Calculated properties

Within r2SCAN+rVV10, an isolated slab with 6 metal-atom layers built from bulk ferroelectric Pca21 HfO2 in the (011) orientation (polar axis c, with 1 × (OH⁻ added on the positive face and H⁺ added on the negative face) per 37 Å² cell) (remark: not checked against measurements) is found to have a ⟨q_Bader⟩ of cations in cation layer 1 (numbered from the surface that P points to) of 2.61 e, a ⟨q_Bader⟩ of cations in cation layer 2 (numbered from the surface that P points to) of 2.64 e, a ⟨q_Bader⟩ of cations in cation layer 3 (numbered from the surface that P points to) of 2.66 e, a ⟨q_Bader⟩ of cations in cation layer 4 (numbered from the surface that P points to) of 2.65 e, a ⟨q_Bader⟩ of cations in cation layer 5 (numbered from the surface that P points to) of 2.67 e and a ⟨q_Bader⟩ of cations in cation layer 6 (numbered from the surface that P points to) of 2.61 e.
Within r2SCAN+rVV10, a freestanding (011)-oriented monoclinic ZrO2 (P21/c) thin film with a thickness of 8 cation layers (with 1 HCl taken up on each face per 38 Å² cell) (remark: not checked against measurements) is found to have an average Bader charge on the cations of cation plane 1, counting inwards from the surface (mean of the two sides) of 2.64 e, an average Bader charge on the cations of cation plane 2, counting inwards from the surface (mean of the two sides) of 2.67 e, an average Bader charge on the cations of cation plane 3, counting inwards from the surface (mean of the two sides) of 2.68 e and an average Bader charge on the cations of cation plane 4, counting inwards from the surface (mean of the two sides) of 2.67 e.